Relaxed structures from a DFT study of the reaction O-H* + (O)2Ta(NMe2)3* → (O)3Ta(NMe2)2* + HNMe2 (later ligand exchange; following O-H* + Ta(NMe2)5 → O-Ta(NMe2)4* + HNMe2 and then O-H* + O-Ta(NMe2)4* → (O)2Ta(NMe2)3* + HNMe2; the grafted Ta is bonded to two O and one OH of the surface) on hydroxylated α-Al2O3(0001), with 15.3 bridging OH per nm²

They can include metastable forms, forms that only their symmetry keeps from distorting, and reference structures, such as a clean host or a free molecule. Many lattices were held, and may come from another functional. Learned potentials proposed many of the starting structures, and made any amorphous part.

A slab (49 Al, 4 C, 30 H, 2 N, 84 O and 1 Ta atoms), relaxed in r2SCAN+rVV10 with the first 35 atoms held:
170
Lattice="12.5758 0 0 -6.2879 10.891 0 0 0 25" pbc="T T F"
Al 0.001 0 6
Al 8.085 1.556 6
Al 3.594 3.112 6
Al -0.897 4.668 6
Al 7.187 6.224 6
Al 2.696 7.78 6
Al -1.796 9.335 6
O 11.002 0.59 6.137
O 1.299 1.069 6.137
O 3.871 1.453 6.137
O 6.511 2.146 6.137
O 9.383 2.625 6.137
O -0.621 3.009 6.137
O 2.019 3.702 6.137
O 4.892 4.181 6.137
O 7.464 4.565 6.137
O -2.472 5.258 6.137
O 0.401 5.737 6.137
O 2.972 6.121 6.137
O 5.612 6.814 6.137
O -4.091 7.293 6.137
O -1.519 7.677 6.137
O 1.121 8.369 6.137
O 3.994 8.848 6.137
O 6.565 9.233 6.137
O -3.37 9.925 6.137
O -0.498 10.404 6.137
O 2.074 10.788 6.137
Al 5.39 1.038 7.002
Al 0.899 2.594 7.002
Al 8.984 4.149 7.002
Al 4.492 5.705 7.002
Al 0.001 7.261 7.002
Al -4.49 8.817 7.002
Al 3.594 10.373 7.002
Al 2.695 0.517 7.281
Al 10.781 2.074 7.28
Al 6.289 3.633 7.277
Al 1.798 5.187 7.277
Al -2.695 6.742 7.279
Al 5.391 8.299 7.279
Al 0.898 9.853 7.278
O 4.277 0.065 8.281
O 6.787 0.558 8.28
O 9.597 0.932 8.279
O -0.213 1.621 8.282
O 2.299 2.116 8.285
O 5.106 2.486 8.278
O 7.868 3.178 8.276
O 10.382 3.667 8.275
O 0.621 4.039 8.279
O 3.375 4.734 8.276
O 5.886 5.228 8.274
O 8.7 5.598 8.274
O -1.112 6.287 8.275
O 1.4 6.781 8.272
O 4.204 7.158 8.273
O 6.972 7.849 8.273
O -3.093 8.338 8.274
O -0.284 8.712 8.277
O 2.481 9.406 8.282
O 4.99 9.895 8.281
O -4.772 10.269 8.278
Al 8.085 1.56 9.143
Al 3.597 3.116 9.147
Al -0.895 4.662 9.146
Al 2.694 7.778 9.146
Al 7.186 6.23 9.153
Al -1.798 9.329 9.152
Al -6.283 10.889 9.155
Al 5.388 1.034 9.603
Al 0.904 2.59 9.614
Al 8.98 4.156 9.604
Al 4.495 5.714 9.601
Al -0.002 7.256 9.603
Al -4.494 8.81 9.608
Al 3.593 10.376 9.611
O 7.45 4.792 10.438
O 0.225 5.621 10.445
O 5.797 6.724 10.442
O 1.311 8.26 10.441
O 8.351 0.133 10.467
O 11.183 0.483 10.471
O 1.115 0.962 10.473
O 3.871 1.654 10.468
O 6.687 2.046 10.468
O 9.194 2.523 10.46
O -0.612 3.229 10.464
O 2.216 3.587 10.491
O 4.687 4.071 10.451
O -2.278 5.134 10.457
O 2.98 6.332 10.464
O 8.3 7.182 10.452
O -1.523 7.889 10.456
O 3.807 8.737 10.47
O 6.566 9.464 10.457
O -3.185 9.8 10.467
O -0.693 10.297 10.471
Al 2.696 0.489 11.393
Al 10.783 2.082 11.392
Al 6.271 3.685 11.367
Al 1.798 5.19 11.383
Al -2.695 6.711 11.405
Al 5.409 8.303 11.381
Al 0.891 9.85 11.354
Al 12.551 0.019 11.731
Al 8.075 1.603 11.699
Al 3.591 3.076 11.714
Al -0.889 4.686 11.708
Al 7.205 6.231 11.729
Al 2.68 7.809 11.711
Al -1.837 9.29 11.726
O 7.685 3.161 12.539
O 5.981 5.173 12.547
O -0.261 8.896 12.539
O 6.886 0.511 12.621
O 9.587 1.115 12.575
O -0.433 1.54 12.633
O 2.477 1.96 12.617
O 5.138 2.757 12.622
O -2.033 3.577 12.593
O 0.649 4.216 12.578
O 8.728 5.799 12.59
O -1.279 6.206 12.6
O 1.571 6.656 12.564
H -0.518 6.812 12.596
O 4.229 7.369 12.644
O 6.763 7.755 12.609
O -2.971 8.179 12.586
O 2.253 9.354 12.586
O 5.123 9.775 12.581
H 3.02 9.955 12.614
O -4.773 10.424 12.567
H 4.898 0.356 12.713
H 5.554 1.892 12.728
H 0.315 2.161 12.673
O 3.245 4.582 12.693
H 8.902 4.848 12.665
H 7.525 8.358 12.671
O -2.241 10.797 12.659
H 7.272 0.169 13.435
H 7.38 3.226 13.446
H -2.73 7.809 13.44
H 5.414 9.437 13.433
H 9.78 1.369 13.478
H 2.871 1.694 13.452
H -1.683 3.326 13.452
H 0.77 4.559 13.467
H 1.928 6.507 13.486
H -0.053 8.974 13.469
H -4.607 10.658 13.481
Ta 4.441 5.736 13.574
H 6.057 3.333 14.729
H 3.159 8.534 14.718
N 2.943 6.455 14.89
H 7.405 4.47 15.084
N 5.439 5.254 15.274
C 6.382 4.16 15.367
H 2.504 4.46 15.411
C 2.677 7.798 15.363
H 1.594 8.02 15.364
C 2.377 5.476 15.8
H 1.297 5.65 15.95
H 6.712 6.634 16.248
C 5.691 6.225 16.321
H 4.992 7.06 16.255
H 6.426 3.779 16.398
H 3.025 7.943 16.4
H 2.852 5.507 16.794
H 5.591 5.773 17.32

A slab (49 Al, 4 C, 30 H, 2 N, 84 O and 1 Ta atoms), relaxed in r2SCAN+rVV10 with the first 35 atoms held:
170
Lattice="12.5758 0 0 -6.2879 10.891 0 0 0 25" pbc="T T F"
Al 0.001 0 6
Al 8.085 1.556 6
Al 3.594 3.112 6
Al -0.897 4.668 6
Al 7.187 6.224 6
Al 2.696 7.78 6
Al -1.796 9.335 6
O 11.002 0.59 6.137
O 1.299 1.069 6.137
O 3.871 1.453 6.137
O 6.511 2.146 6.137
O 9.383 2.625 6.137
O -0.621 3.009 6.137
O 2.019 3.702 6.137
O 4.892 4.181 6.137
O 7.464 4.565 6.137
O -2.472 5.258 6.137
O 0.401 5.737 6.137
O 2.972 6.121 6.137
O 5.612 6.814 6.137
O -4.091 7.293 6.137
O -1.519 7.677 6.137
O 1.121 8.369 6.137
O 3.994 8.848 6.137
O 6.565 9.233 6.137
O -3.37 9.925 6.137
O -0.498 10.404 6.137
O 2.074 10.788 6.137
Al 5.39 1.038 7.002
Al 0.899 2.594 7.002
Al 8.984 4.149 7.002
Al 4.492 5.705 7.002
Al 0.001 7.261 7.002
Al -4.49 8.817 7.002
Al 3.594 10.373 7.002
Al 2.696 0.518 7.281
Al 10.781 2.075 7.28
Al 6.288 3.632 7.278
Al 1.798 5.187 7.278
Al -2.694 6.742 7.277
Al 5.39 8.3 7.279
Al 0.898 9.853 7.279
O 4.277 0.064 8.281
O 6.787 0.558 8.283
O 9.596 0.934 8.283
O -0.213 1.621 8.28
O 2.3 2.115 8.284
O 5.107 2.484 8.279
O 7.867 3.177 8.278
O 10.38 3.666 8.274
O 0.621 4.039 8.277
O 3.376 4.734 8.278
O 5.886 5.229 8.272
O 8.699 5.597 8.272
O -1.112 6.287 8.273
O 1.401 6.782 8.274
O 4.204 7.158 8.274
O 6.97 7.85 8.271
O -3.093 8.339 8.272
O -0.282 8.712 8.277
O 2.481 9.407 8.285
O 4.988 9.896 8.282
O -4.772 10.269 8.278
Al 8.084 1.559 9.149
Al -0.895 4.662 9.142
Al 7.185 6.23 9.144
Al 0.004 0 9.155
Al 3.598 3.114 9.15
Al 2.695 7.778 9.151
Al -1.797 9.329 9.152
Al 5.389 1.033 9.605
Al 0.904 2.592 9.614
Al 8.979 4.154 9.603
Al 4.492 5.71 9.603
Al 0 7.257 9.604
Al -4.494 8.813 9.605
Al 3.592 10.377 9.614
O 4.694 4.066 10.447
O 7.447 4.788 10.438
O -2.278 5.135 10.449
O 0.227 5.622 10.441
O 5.792 6.723 10.443
O 8.299 7.181 10.441
O 1.312 8.262 10.447
O 8.353 0.132 10.476
O 11.182 0.485 10.471
O 1.116 0.964 10.472
O 3.875 1.655 10.472
O 6.687 2.043 10.477
O 9.187 2.527 10.471
O -0.618 3.227 10.457
O 2.218 3.584 10.485
O 2.982 6.338 10.468
O -1.524 7.888 10.452
O 3.805 8.739 10.479
O 6.565 9.467 10.453
O -3.185 9.8 10.466
O -0.692 10.295 10.473
Al 2.698 0.493 11.393
Al 10.781 2.084 11.396
Al 6.27 3.679 11.374
Al 1.806 5.187 11.388
Al -2.696 6.711 11.395
Al 5.408 8.311 11.376
Al 0.892 9.85 11.364
Al 12.552 0.024 11.731
Al 8.073 1.603 11.711
Al 3.593 3.085 11.719
Al -0.891 4.686 11.698
Al 7.2 6.228 11.707
Al 2.674 7.809 11.723
Al -1.838 9.289 11.724
O -0.265 8.894 12.539
O 6.885 0.506 12.627
O 9.588 1.118 12.582
O -0.432 1.545 12.633
O 2.481 1.963 12.622
O 5.136 2.766 12.642
O 7.675 3.156 12.576
O -2.035 3.582 12.589
O 0.642 4.209 12.557
O 5.985 5.164 12.553
O 8.725 5.801 12.569
O -1.281 6.205 12.594
O 1.565 6.656 12.569
H -0.519 6.809 12.59
O 6.768 7.758 12.585
O -2.973 8.177 12.582
H 7.528 8.365 12.645
O 2.249 9.344 12.614
O 5.125 9.779 12.578
H 3.019 9.941 12.649
O -4.771 10.425 12.564
H 4.902 0.352 12.708
H 0.314 2.17 12.667
O 3.257 4.605 12.658
H 8.893 4.851 12.672
O 4.225 7.381 12.674
O -2.24 10.797 12.658
H 5.538 1.897 12.756
H 7.267 0.163 13.442
H 2.887 1.687 13.449
H -2.725 7.807 13.434
H 5.397 9.446 13.437
H 9.781 1.384 13.482
H 7.288 3.182 13.454
H -1.687 3.345 13.453
H 0.745 4.541 13.451
H 1.924 6.458 13.479
H -0.047 8.939 13.469
H -4.606 10.658 13.478
Ta 4.463 5.752 13.583
H 7.333 6.461 14.451
H 1.993 4.09 14.863
N 2.819 6.017 14.89
H 0.834 5.385 15.313
N 5.565 5.652 15.287
C 6.997 5.904 15.321
H 3.46 7.981 15.287
C 1.883 5.039 15.399
H 7.577 4.965 15.362
C 2.813 7.211 15.718
H 1.798 7.636 15.786
H 7.255 6.48 16.223
H 2.036 4.832 16.471
H 4.106 4.788 16.54
C 5.168 5.025 16.531
H 5.726 4.087 16.697
H 3.156 7.011 16.745
H 5.386 5.676 17.393

A slab (49 Al, 4 C, 30 H, 2 N, 84 O and 1 Ta atoms), relaxed in r2SCAN+rVV10 with the first 35 atoms held:
170
Lattice="12.5758 0 0 -6.2879 10.891 0 0 0 25" pbc="T T F"
Al 0.001 0 6
Al 8.085 1.556 6
Al 3.594 3.112 6
Al -0.897 4.668 6
Al 7.187 6.224 6
Al 2.696 7.78 6
Al -1.796 9.335 6
O 11.002 0.59 6.137
O 1.299 1.069 6.137
O 3.871 1.453 6.137
O 6.511 2.146 6.137
O 9.383 2.625 6.137
O -0.621 3.009 6.137
O 2.019 3.702 6.137
O 4.892 4.181 6.137
O 7.464 4.565 6.137
O -2.472 5.258 6.137
O 0.401 5.737 6.137
O 2.972 6.121 6.137
O 5.612 6.814 6.137
O -4.091 7.293 6.137
O -1.519 7.677 6.137
O 1.121 8.369 6.137
O 3.994 8.848 6.137
O 6.565 9.233 6.137
O -3.37 9.925 6.137
O -0.498 10.404 6.137
O 2.074 10.788 6.137
Al 5.39 1.038 7.002
Al 0.899 2.594 7.002
Al 8.984 4.149 7.002
Al 4.492 5.705 7.002
Al 0.001 7.261 7.002
Al -4.49 8.817 7.002
Al 3.594 10.373 7.002
Al 2.694 0.515 7.278
Al 10.778 2.074 7.28
Al 6.293 3.632 7.277
Al 1.797 5.189 7.278
Al -2.695 6.741 7.279
Al 5.39 8.301 7.28
Al 0.899 9.855 7.276
O 4.274 0.064 8.281
O 6.784 0.554 8.272
O 9.595 0.931 8.276
O -0.211 1.625 8.28
O 2.3 2.119 8.287
O 5.104 2.49 8.273
O 7.867 3.179 8.28
O 10.386 3.67 8.269
O 0.625 4.044 8.285
O 3.38 4.731 8.285
O 5.884 5.227 8.281
O 8.699 5.598 8.277
O -1.109 6.288 8.276
O 1.403 6.783 8.277
O 4.208 7.152 8.28
O 6.966 7.846 8.281
O -3.095 8.337 8.272
O -0.284 8.708 8.28
O 2.473 9.406 8.272
O 4.991 9.899 8.272
O -4.772 10.27 8.275
Al 3.607 3.111 9.133
Al -0.9 4.663 9.145
Al 2.699 7.789 9.145
Al 0 -0.001 9.151
Al 8.083 1.552 9.165
Al 7.189 6.228 9.163
Al -1.8 9.323 9.154
Al 5.389 1.016 9.591
Al 0.897 2.591 9.609
Al 8.981 4.152 9.611
Al 4.499 5.706 9.606
Al -0.006 7.266 9.604
Al -4.497 8.809 9.607
Al 3.583 10.393 9.61
O 6.674 2.02 10.428
O 9.205 2.521 10.44
O 7.439 4.815 10.445
O 3.796 8.756 10.434
O 6.563 9.473 10.445
O 8.355 0.137 10.472
O 11.187 0.491 10.465
O 1.121 0.967 10.466
O 3.872 1.663 10.46
O -0.607 3.236 10.463
O 2.219 3.605 10.496
O 4.712 4.083 10.505
O -2.274 5.135 10.453
O 0.225 5.638 10.456
O 2.978 6.319 10.471
O 5.79 6.7 10.485
O 8.298 7.184 10.453
O -1.529 7.882 10.46
O 1.308 8.253 10.465
O -3.186 9.796 10.464
O -0.695 10.287 10.466
Al 6.377 3.615 11.34
Al 2.696 0.48 11.38
Al 10.771 2.081 11.398
Al 1.781 5.208 11.364
Al -2.709 6.691 11.417
Al 5.396 8.329 11.373
Al 0.898 9.876 11.37
Al 12.549 0.028 11.727
Al 3.558 3.074 11.673
Al -0.897 4.684 11.709
Al 2.681 7.837 11.71
Al -1.83 9.284 11.726
Al 8.063 1.683 11.764
Al 7.2 6.262 11.758
H 4.408 6.479 12.357
O 4.227 7.405 12.542
O -0.259 8.868 12.545
H 4.918 0.395 12.638
O 6.864 0.492 12.605
O 9.585 1.122 12.589
O -0.425 1.545 12.63
O 2.476 1.951 12.603
O 5.099 2.816 12.632
O 7.592 3.15 12.56
O -2.024 3.573 12.58
O 0.662 4.229 12.566
O 8.709 5.774 12.589
O -1.285 6.2 12.61
O 1.644 6.633 12.629
H -0.56 6.846 12.613
O 6.783 7.811 12.579
O -2.969 8.174 12.589
H 7.545 8.415 12.614
O 2.255 9.356 12.612
O 5.108 9.795 12.567
H 3.011 9.971 12.65
O -4.769 10.425 12.557
O -2.218 10.817 12.638
H 0.317 2.171 12.663
H 8.725 4.795 12.673
O 3.265 4.532 12.831
O 6.046 5.242 12.809
H 5.67 2.094 12.946
H 7.256 0.199 13.435
H 2.884 1.652 13.421
H 2.112 6.411 13.442
H -2.745 7.812 13.45
H 5.365 9.448 13.425
H 9.73 1.459 13.475
H -1.738 3.348 13.467
H 0.757 4.586 13.451
H -0.069 9.023 13.47
H -4.613 10.656 13.474
Ta 4.774 4.595 13.959
H 5.743 7.522 14.537
H 7.04 3.039 14.983
N 4.385 6.075 15.228
H 4.223 8.182 15.182
H 6.254 1.482 15.256
N 4.966 3.154 15.335
C 4.984 7.398 15.31
H 3.91 1.322 15.374
H 2.898 2.779 15.493
C 6.259 2.54 15.571
C 3.86 2.344 15.792
H 2.99 4.872 16.27
C 3.492 5.84 16.349
H 5.447 7.529 16.3
H 2.714 6.617 16.392
H 6.528 2.566 16.638
H 3.849 2.247 16.889
H 4.035 5.855 17.306
